Computed values

Mg2Cd3HgTe6 (P3m1)
functional: DFT-r2SCAN
remark: doubtful
lattice thermal conductivity across the c axis at 300 K: 2.699 W/(m K)

Ag4Al3 (Immm), +2% biaxial strain in the (001) plane, other dimensions held
functional: DFT-r2SCAN
remark: without LO-TO splitting
top optical phonon: 273 cm-1

Mg2Y2LuIn (P-3m1), -0.75% biaxial strain parallel to (0001)
functional: rev-vdW-DF2
density of states within about 0.2 eV of the Fermi level: 0.853 states/eV per atom

Ba5Sb2P2 (Cc)
functional: MS-PBEl
volume: 37.7 Å³/atom

Mg2BN2I (C2/c)
functional: DFT-r2SCAN
mean electron mass: 0.31 m_e

MgCdSe2 (I-42d)
functional: DFT-PBEsol
remark: without LO-TO splitting
top optical phonon: 288 cm-1

Li2LaBiSe3S (Pm)
functional: DFT-r2SCAN
mean electron mass: 0.37 m_e

α-Zr (P63/mmc)
functional: TM
density of states within about 0.4 eV of the Fermi level: 1.131 states/eV per atom

In5Ga3Sb8 (I-4m2)
functional: DFT-PBEsol
mean lattice thermal conductivity at 300 K: 9.122 W/(m K)
lattice thermal conductivity across the c axis at 300 K: 8.960 W/(m K)
lattice thermal conductivity along the c axis at 300 K: 9.447 W/(m K)
mean lattice thermal conductivity at 300 K with a single isotope of each element: 9.172 W/(m K)

MgHgZn2Se4 (R3m)
functional: DFT-r2SCAN
remark: without LO-TO splitting
top optical phonon: 308 cm-1

Pb4Cd2Se5Te (P-3m1)
functional: DSH
calculated smallest direct gap: 0.761 eV

Ag2CuAsS4 (I-42m)
functional: HISS
mean electron mass: 0.24 m_e